DFT results

ωB97M(2) with measured sublimation enthalpies and rev-vdW-DF2's formation energy of the solid gives the reaction 3 MoO2Cl2(g) + SiCl4(g) + 11 H2(g) → Mo3Si(s) + 10 HCl(g) + 6 H2O(g) (remark: the same calculation in ωB97M-V missed its lab check) a ΔH_298K for the reaction of 1.09 eV.
r2SCAN+rVV10 gives a short-circuited Mo(110)/Hf0.5Zr0.5O2(001)/Mo(110) capacitor with a polar Pca2_1 film (8 cation planes thick, ordered alloy, bcc Mo strained to fit the film, abrupt single-domain model, polarization counted from cubic fluorite, with Y in place of all the outermost cations and 1/2 O removed for each outermost cation at its top interface, at the top electrode) (remark: this method missed its lab check; includes any change in the interface's bonding) a change in electron barrier height on polarisation reversal (pointing away from the electrode minus towards it) of 2.20 eV, a Φn(P away from electrode) − Φn(P toward electrode), scaled to a thick film of 3.04 eV and an effective screening length λ_eff of 0.246 Å.
r2SCAN-D4//ωB97X-D3(BJ) gives the exchange reaction WCl6(g) + Al(C2H5)3(g) → W(C2H5)Cl5(g) + Al(C2H5)2Cl(g) (remark: not checked against measurements) a ΔH‡ (298 K, singlet path, vs. separated reactants) of 58.7 kJ mol⁻¹.
r²SCAN predicts that rock salt AlN with Zn on 8.33% of the cation sites and V on 4.17% of the cation sites (stress-free, one quasi-random Al42Zn4V2N48 cell) (remark: the same calculation in r2SCAN+rVV10 missed its lab check) has a relative energy (wurtzite phase = 0) of 390.5 meV per formula unit.
r2SCAN+rVV10 gives a short-circuited W(110)/Hf0.5Zr0.5O2(001)/W(110) capacitor with a polar Pca2_1 film (8 cation planes thick, ordered alloy, bcc W strained to fit the film, abrupt single-domain model, polarization counted from cubic fluorite, with 1/2 O added and 1/2 H added for each outermost cation at its top interface, at the bottom electrode) (remark: this method missed its lab check; includes any change in the interface's bonding) a change in electron barrier height on polarisation reversal (pointing away from the electrode minus towards it) of -0.34 eV, a Φn(P away from electrode) − Φn(P toward electrode), scaled to a thick film of -0.32 eV and an effective screening length λ_eff of -0.026 Å.
HSE06 gives an O vacancy with added H near the interface of amorphous Al2O3 on amorphous InGaZn4O7 (0.7 Å into the amorphous Al2O3 from interface 1) (remark: one site in one model; includes a wider rearrangement of the stack; a lower structure may be missing; the passivant doesn't stay bonded at the defect; its depth differs with its charge; not checked against measurements) a ΔE_pass relative to H2 molecules, EF at mid-gap of a-InGaZn4O7 (negative = exothermic) of -2.06 eV.
a collision-limit estimate on ωB97M(2)//PBE0-D3(BJ) predicts that the gas-phase reaction Zr(NMe2)3(StBu) → Zr(NMe2)3 + StBu (remark: not checked against measurements) has an upper-limit estimate of log10(k∞ / s⁻¹) at T = 200 °C of -22.6, an upper-limit estimate of log10(k∞ / s⁻¹) at T = 300 °C of -15.2 and an upper-limit estimate of log10(k∞ / s⁻¹) at T = 400 °C of -10.0.
detailed balance with unit sticking on rev-vdW-DF2 predicts that CH3CH2I adsorbed on Pt(111) (remark: this method missed its lab check on binding energies) has a log10 of the desorption rate constant in s⁻¹ at 200 °C of 3.9, a log10 of the desorption rate constant in s⁻¹ at 300 °C of 6.0 and a log10 of the desorption rate constant in s⁻¹ at 400 °C of 7.4.
optB88-vdW//rev-vdW-DF2 gives CH3CNHCH2(ads) → CH3CNCH2(ads) + H(ads) on NiSi(111) with mixed Ni/Si termination (remark: the same calculation in rev-vdW-DF2 missed its lab check) an ETS − EIS, with the adsorbed reactant as initial state of 1.12 eV.
transition-state theory on HSE06-D3(BJ)//r2SCAN+rVV10 predicts that thiophene adsorbed on amorphous SiO2 with 4.1 OH/nm² (1.45 nm² periodic slab, gas held at 10 Pa) (remark: not checked against measurements; one patch of a glass that a learned potential made; the reference surface relaxed to a lower form; the slab has a lower form) has a log10 of the equilibrium fractional coverage by the intact molecule at 250 °C, ignoring reactions of -4.8.
r2SCAN+rVV10 predicts that a shorted capacitor of tetragonal (P4mm) BaTiO3 (001) between RuO2-ended SrRuO3(001) electrodes (17 cation planes thick, ending in BaO, cubic perovskite SrRuO3 strained to fit the film, abrupt single-domain model, with Pb in place of all the outermost cations at its top interface, at the top electrode) (remark: this method missed its lab check; sensitive to spin; a band edge is near the Fermi level in r2SCAN+rVV10, so carriers may spill into the film; includes any change in the interface's bonding) has a change in electron barrier height on polarisation reversal (pointing away from the electrode minus towards it) of 0.57 eV, a Φn(P away from electrode) − Φn(P toward electrode), scaled to a thick film of 0.87 eV and an effective screening length λ_eff of 0.112 Å.
r2SCAN+rVV10 predicts that the reaction O-Zr(C5H5)(NMe2)2* + H2O → O-Zr(C5H5)(NMe2)(OH)* + HNMe2 (co-reactant's ligand exchange; following O-H* + ZrCp(NMe2)3 → O-Zr(C5H5)(NMe2)2* + HNMe2; the grafted Zr is bonded to two O of the surface) on hydroxylated monoclinic ZrO2(-111), with 4.5 bridging OH per nm² (1.33 nm² cell) has a R(H-N) in the transition-state geometry, new bond of 1.48 Å, a R(Zr-O) in the transition-state geometry, new bond of 2.26 Å, a transition-state interatomic distance of the O–H bond broken in the reaction of 1.07 Å, a transition-state interatomic distance of the Zr–N bond broken in the reaction, smaller of two values of 2.38 Å, a transition-state interatomic distance of the Zr–N bond broken in the reaction, larger of two values of 2.98 Å and a νi(TS), lower bound of 231 1/cm.